DFT results

- Nb$_8$CN$_4$ [P4/mmm, tetragonal]: HSE06 hybrid DFT elastic constant C33 521.4 GPa, elastic constant C44 112.8 GPa, Poisson's ratio (Hill average) 0.286
- TiRh5Ga4 [P4/mmm]: GGA-PBEsol elastic constant C33 286.5 GPa, elastic constant C44 87.30 GPa, Poisson's ratio (Hill average) 0.333, longitudinal speed of sound in a polycrystal 5.576 km/s, transverse speed of sound in a polycrystal 2.793 km/s, elastic Debye temperature 390.4 K
- HfNbSn [I4/mmm, tetragonal]: GGA-PBEsol elastic constant C33 256.9 GPa, elastic constant C44 34.24 GPa, Poisson's ratio (Hill average) 0.374
- Hf4SiP [P4/mcc]: GGA-PBEsol elastic constant C33 265.9 GPa, elastic constant C44 128.8 GPa, Poisson's ratio (Hill average) 0.217, longitudinal speed of sound in a polycrystal 4.957 km/s, transverse speed of sound in a polycrystal 2.980 km/s, elastic Debye temperature 376.8 K
- Ba$_2$Ca$_2$P$_2$O [I4/mmm, tetragonal]: r2SCAN meta-GGA elastic constant C33 91.63 GPa, elastic constant C44 24.92 GPa, Poisson's ratio (Hill average) 0.228, longitudinal speed of sound in a polycrystal 5.010 km/s, transverse speed of sound in a polycrystal 2.975 km/s, elastic Debye temperature 331.8 K
- Ba$_2$IrPtGe [P4/nmm, tetragonal]: HSE06 hybrid DFT elastic constant C33 62.14 GPa, elastic constant C44 9.75 GPa, Poisson's ratio (Hill average) 0.313
- ScCoFeGe$_2$ [I$\bar{4}$m2, tetragonal]: GGA-PBEsol elastic constant C33 250.2 GPa, elastic constant C44 65.67 GPa, Poisson's ratio (Hill average) 0.307, longitudinal speed of sound in a polycrystal 5.866 km/s, transverse speed of sound in a polycrystal 3.095 km/s, elastic Debye temperature 422.8 K
- Mo$_4$C$_3$ [R3m, rhombohedral]: GGA-PBEsol elastic constant C33 519.9 GPa, elastic constant C44 106.9 GPa, Poisson's ratio (Hill average) 0.323, longitudinal speed of sound in a polycrystal 7.392 km/s, transverse speed of sound in a polycrystal 3.783 km/s, elastic Debye temperature 567.4 K
- TaWCr$_2$ [P4/mmm, tetragonal]: HSE06 hybrid DFT elastic constant C33 511.1 GPa, elastic constant C44 73.06 GPa, Poisson's ratio (Hill average) 0.329
- SrY$_4$Se$_5$ [R$\bar{3}$m, rhombohedral]: GGA-PBEsol elastic constant C33 105.8 GPa, elastic constant C44 62.25 GPa, Poisson's ratio (Hill average) 0.306
- Zr3NbC2N2 [R-3m]: GGA-PBEsol elastic constant C33 477.3 GPa, elastic constant C44 208.2 GPa, Poisson's ratio (Hill average) 0.223, longitudinal speed of sound in a polycrystal 8.388 km/s, transverse speed of sound in a polycrystal 5.008 km/s, elastic Debye temperature 724.5 K
- RuCo$_2$Ni$_2$Si$_{10}$ [I4/mmm, tetragonal]: GGA-PBEsol elastic constant C33 243.4 GPa, elastic constant C44 92.91 GPa, Poisson's ratio (Hill average) 0.338